Computed values

Within DFT (PBEsol), the (10-10) surface of CsInBr3 (space group R-3) (4.7 Å film) is found to have an electron affinity of 3.55 eV.